{"compound": "SrMnTeO6", "space_group": "P312", "system": "(11-20) surface, 10.2 Å film", "method": "HSE06", "surface energy [J/m2]": 1.23}
{"compound": "Ta2Si", "space_group": "I4/mcm", "system": "(100) surface, 9.2 Å film", "method": "PET-OMAD-S (machine-learned potential)", "surface energy [J/m2]": 3.23}